| compound | space group | system | functional | remark | E_surf [J/m²] |
|---|---|---|---|---|---|
| VO2F | P21/c | (001) surface | r2SCAN+U+rVV10 | - | 0.3 |
| cubic AgMoO3 | Pm-3m | (211) surface plane | DFT (r2SCAN) | - | 1.0 |
| monoclinic Ag3As2O7 | C2/c | (100) surface plane | DFT (r2SCAN) | - | 0.5 |
| tetragonal BeNb4S4 | I4/mcm | (110) surface plane | DFT (r2SCAN) | - | 0.0 |
| tetragonal HfZrFe2Ru2Si2 | P-4m2 | (111) surface plane, spin-restricted | DFT (r2SCAN) | - | 2.6 |
| monoclinic Sc4Zr2Cu8Be12Zn3 | C2/m | (11-2) surface plane | DFT (r2SCAN) | - | 2.0 |
| trigonal Ag2HfO3 | P31m | (11-20) surface plane | DFT (r2SCAN) | - | 0.8 |
| orthorhombic Mg2In2O5 | Pbam | (110) surface plane | DFT (r2SCAN) | may be polar | 1.8 |
| orthorhombic Tl2WO4 | P2_12_12_1 | (011) surface plane | r2SCAN+rVV10 | - | 0.3 |
| tetragonal Ti2Os4SnGe | P4/mmm | (112) surface plane | DFT (r2SCAN) | - | 2.3 |
| trigonal Na6SeS5 | P31m | (11-20) surface plane | r2SCAN+rVV10 | may be polar | 0.5 |
| rhombohedral NdThB2CN3 | R32 | (01-12) surface plane | DFT (r2SCAN) | - | 1.4 |
| RbAc5P4Te2 | P-3m1 | (01-13) surface | DFT (r2SCAN) | - | 0.6 |
| rhombohedral LuCuZnSe3 | R3m | (10-11) surface plane | DFT (r2SCAN) | perhaps lowered by a distortion | 0.6 |
| Tl3LuIn2Se6 | C2/m | (131) surface | r2SCAN+rVV10 | - | 0.4 |
| tetragonal LiHfRh4Ga2 | P4/mmm | (113) surface plane | DFT (r2SCAN) | - | 1.9 |
| ScRe3Al8 | P6/mmm | (20-21) surface | DFT (r2SCAN) | - | 1.3 |
| monoclinic Pt2BP7F24 | Pm | (11-1) surface plane | r2SCAN+rVV10 | - | 0.1 |
| Hf3TaWSi3N | P6322 | (11-21) surface | DFT (r2SCAN) | - | 2.4 |
| CaGdPt2 | P4/mmm | (102) surface | DFT (r2SCAN) | - | 1.0 |
| monoclinic CaY4W2O12 | C2/m | (11-2) surface plane | DFT (r2SCAN) | - | 1.0 |
| Hf3ReOs2N | Fd-3m | (110) surface | DFT (r2SCAN) | - | 2.8 |
| tetragonal BaCoGa6 | P4/mmm | (102) surface plane, spin-restricted | DFT-PBEsol | - | 0.9 |
| rhombohedral BeWN2 | R3m | (10-11) surface plane | DFT (r2SCAN) | may be polar | 2.5 |
| tetragonal Li16O7(O2) | I4/mmm | (213) surface plane | DFT (r2SCAN) | - | 0.7 |
| tetragonal TiNbTc | I4mm | (110) surface plane | DFT (r2SCAN) | - | 2.5 |
| tetragonal MgSO4 | I4_1/a | (110) surface plane | DFT (r2SCAN) | - | 0.1 |
| monoclinic TmCu3I3Cl3 | C2/m | (13-2) surface plane | DFT (r2SCAN) | - | 0.2 |
| orthorhombic perovskite SrZrO3 | Pnma | (001) surface plane | DFT (r2SCAN) | - | 1.2 |
| monoclinic Sr5Pt2Zn5 | C2/m | (20-1) surface plane | DFT (r2SCAN) | - | 0.6 |
| Li6Nb2O7 | P-1 | (1-20) surface | DFT (r2SCAN) | - | 0.9 |
| monoclinic CuCr2O7 | C2/c | (100) surface plane | r2SCAN+U+rVV10 | - | 0.3 |